DFT results

4H-SiC [P6₃mc, No. 186], Ti_Si-Mg_Si associate, global-minimum configuration found for each charge state by HSE06 (remark: not checked against measurements) -> transition level above the valence band top at a hydrostatic volume change of -1.5% (-1/-2) 1.149 eV, transition level above the valence band top at a hydrostatic volume change of +1.5% (-1/-2) 1.132 eV, transition level above the valence band top at -2% biaxial strain in the (001) plane (-1/-2) 1.132 eV, transition level above the valence band top at +2% biaxial strain in the (001) plane (-1/-2) 1.004 eV, transition level above the valence band top at -1% strain under uniaxial stress along [100] in the most favourable orientation (-1/-2) 1.091 eV, transition level above the valence band top at +1% strain under uniaxial stress along [100] in the most favourable orientation (-1/-2) 1.121 eV
HfO2 [Pca21], Sr on Hf's site next to Ti on Hf's site, in its lowest form at each charge by HSE06 (remark: the pair may not be bound; the supercell may bias an open shell's anisotropy; not checked against measurements) -> transition level above the valence band top at a hydrostatic volume change of -1.5% (-3/-4) 5.795 eV, transition level above the valence band top at a hydrostatic volume change of +1.5% (-3/-4) 5.620 eV, transition level above the valence band top at -2% biaxial strain in the (001) plane (-3/-4) 5.809 eV, transition level above the valence band top at +2% biaxial strain in the (001) plane (-3/-4) 5.593 eV, transition level above the valence band top at -1% strain under uniaxial stress along [100] (-3/-4) 5.695 eV, transition level above the valence band top at +1% strain under uniaxial stress along [100] (-3/-4) 5.712 eV
wurtzite ZnO [P63mc], Cu on Zn's site next to Sn on Zn's site, in its lowest form at each charge by HSE06 (remark: a doubtful electronic state; its two charges lie on unlike sites or axes; not checked against measurements) -> transition level above the valence band top at a hydrostatic volume change of -1.5% (+2/+1) 1.758 eV, transition level above the valence band top at a hydrostatic volume change of +1.5% (+2/+1) 1.742 eV, transition level above the valence band top at -2% biaxial strain in the (001) plane (+2/+1) 1.893 eV, transition level above the valence band top at +2% biaxial strain in the (001) plane (+2/+1) 1.703 eV, transition level above the valence band top at -1% strain under uniaxial stress along [100] in the most favourable orientation (+2/+1) 1.762 eV, transition level above the valence band top at +1% strain under uniaxial stress along [100] in the most favourable orientation (+2/+1) 1.715 eV
cubic diamond (C), Be_C-As_C associate, global-minimum configuration found for each charge state by HSE06 -> transition level above the valence band top at a hydrostatic volume change of -1.5% (0/-1) 2.184 eV, transition level above the valence band top at a hydrostatic volume change of +1.5% (0/-1) 2.087 eV, transition level above the valence band top at -2% biaxial strain in the (001) plane in the most favourable orientation (0/-1) 2.134 eV, transition level above the valence band top at +2% biaxial strain in the (001) plane in the most favourable orientation (0/-1) 1.797 eV, transition level above the valence band top at -1% strain under uniaxial stress along [110] in the most favourable orientation (0/-1) 2.173 eV, transition level above the valence band top at +1% strain under uniaxial stress along [110] in the most favourable orientation (0/-1) 2.097 eV
diamond cubic Si [Fd-3m], Al on Si's site next to S on Si's site, in its lowest form at each charge by HSE06 -> transition level above the valence band top at a hydrostatic volume change of -1.5% (+1/0) 0.897 eV, transition level above the valence band top at a hydrostatic volume change of +1.5% (+1/0) 0.885 eV, transition level above the valence band top at -2% biaxial strain in the (001) plane in the most favourable orientation (+1/0) 0.753 eV, transition level above the valence band top at +2% biaxial strain in the (001) plane in the most favourable orientation (+1/0) 0.665 eV, transition level above the valence band top at -1% strain under uniaxial stress along [110] in the most favourable orientation (+1/0) 0.802 eV, transition level above the valence band top at +1% strain under uniaxial stress along [110] in the most favourable orientation (+1/0) 0.810 eV
monoclinic ZrO₂ [P2₁/c, No. 14], N_O-Ca_Zr associate, global-minimum configuration found for each charge state by HSE06 (remark: the supercell may bias an open shell's anisotropy; not checked against measurements) -> transition level above the valence band top at a hydrostatic volume change of -1.5% (+3/+2) 1.115 eV, transition level above the valence band top at a hydrostatic volume change of +1.5% (+3/+2) 1.275 eV, transition level above the valence band top at -2% biaxial strain in the (001) plane (+3/+2) 1.202 eV, transition level above the valence band top at +2% biaxial strain in the (001) plane (+3/+2) 1.289 eV, transition level above the valence band top at -1% strain under uniaxial stress along [100] (+3/+2) 1.207 eV, transition level above the valence band top at +1% strain under uniaxial stress along [100] (+3/+2) 1.163 eV
InP, Sb_In, global-minimum configuration found for each charge state by HSE06 -> transition level above the valence band top at a hydrostatic volume change of -1.5% (+1/0) 1.182 eV, transition level above the valence band top at a hydrostatic volume change of +1.5% (+1/0) 1.132 eV, transition level above the valence band top at -2% biaxial strain in the (001) plane (+1/0) 1.104 eV, transition level above the valence band top at +2% biaxial strain in the (001) plane (+1/0) 0.992 eV, transition level above the valence band top at -1% strain under uniaxial stress along [110] (+1/0) 1.107 eV, transition level above the valence band top at +1% strain under uniaxial stress along [110] (+1/0) 1.108 eV
GaAs, B_Ga-As_Ga associate, global-minimum configuration found for each charge state by HSE06 -> transition level above the valence band top at a hydrostatic volume change of -1.5% (+2/+1) 0.379 eV, transition level above the valence band top at a hydrostatic volume change of +1.5% (+2/+1) 0.367 eV, transition level above the valence band top at -2% biaxial strain in the (001) plane in the most favourable orientation (+2/+1) 0.282 eV, transition level above the valence band top at +2% biaxial strain in the (001) plane in the most favourable orientation (+2/+1) 0.185 eV, transition level above the valence band top at -1% strain under uniaxial stress along [110] in the most favourable orientation (+2/+1) 0.296 eV, transition level above the valence band top at +1% strain under uniaxial stress along [110] in the most favourable orientation (+2/+1) 0.293 eV
GaN, Ge_Ga-F_N associate, global-minimum configuration found for each charge state by HSE06 (remark: the pair may not be bound; not checked against measurements) -> transition level above the valence band top at a hydrostatic volume change of -1.5% (+3/+1) 1.450 eV, transition level above the valence band top at a hydrostatic volume change of +1.5% (+3/+1) 1.505 eV, transition level above the valence band top at -2% biaxial strain in the (001) plane (+3/+1) 1.346 eV, transition level above the valence band top at +2% biaxial strain in the (001) plane (+3/+1) 1.433 eV, transition level above the valence band top at -1% strain under uniaxial stress along [100] in the most favourable orientation (+3/+1) 1.405 eV, transition level above the valence band top at +1% strain under uniaxial stress along [100] in the most favourable orientation (+3/+1) 1.449 eV
A-La₂O₃, Y_La-Hf_La associate, global-minimum configuration found for each charge state by HSE06 (remark: the supercell may bias an open shell's anisotropy; not checked against measurements) -> transition level above the valence band top at a hydrostatic volume change of -1.5% (0/-1) 4.933 eV, transition level above the valence band top at a hydrostatic volume change of +1.5% (0/-1) 4.850 eV, transition level above the valence band top at -2% biaxial strain in the (001) plane (0/-1) 4.986 eV, transition level above the valence band top at -1% strain under uniaxial stress along [100] in the most favourable orientation (0/-1) 4.867 eV, transition level above the valence band top at +1% strain under uniaxial stress along [100] in the most favourable orientation (0/-1) 4.855 eV